With r2SCAN+rVV10, we obtain for cubic BaSnO3 in Pm-3m a static ε_r of 17.6. As measured, it has a static permittivity of 20 (perovskite, ceramic).

With PBE0, we obtain for lead(II) oxide (PbO) in P4/nmm a static ε_r of 13.7. In the lab, it shows a static permittivity of 25.9 (tetragonal, 298 K).

With PBE+D3, we obtain for columbite manganese niobate (remark: D3 may have made this false) a static ε_r of 27.9. As measured, it has a static permittivity of 20.9 (ceramic, at 6.8 GHz).

Calculations on orthorhombic potassium perchlorate with B3LYP yield a static ε_r of 7.3. Experimentally, it has a static permittivity of 5.9 (298 K, at 2 MHz).

With r2SCAN+D3, we obtain for cubic sodium chlorate a static ε_r of 5.0. When it is measured, the static permittivity is 5.76 (301 K, unclamped, at 1 kHz).

Calculations on NaBa4Sb3O12 in Im-3m with HSE06+D3 yield a static ε_r of 21.2. In the lab, it shows a static permittivity of 14.8 (cubic, at 1 MHz).

With r2SCANh, we obtain for α-Al2O3 in R-3c a static ε_r of 9.8. In the lab, it shows a static permittivity of 10 (α, ceramic).

With DFT-PBE, we obtain for rock-salt CaS in Fm-3m a static ε_r of 12.2. Experiment gives CaS (Fm-3m) a static permittivity of 9.3.

Calculations on scheelite-type BaMoO4 in I41/a with r2SCAN+rVV10 yield a static ε_r of 9.2. Experimentally, it has a static permittivity of 9.3 (ceramic, microwave frequency).

Calculations on B1 cesium fluoride with DFT-PBEsol yield a static ε_r of 10.0. When it is measured, the static permittivity is 8.08 (NaCl structure, 300 K).

With DFT-HSE06, we obtain for InBr in Cmcm a static ε_r of 44.0. In the lab, InBr (Cmcm) shows a static permittivity of 34.7.

Calculations on chalcopyrite copper gallium sulfide with DFT (LDA) yield a static ε_r of 11.0. Experiment gives it a static permittivity of 7.6.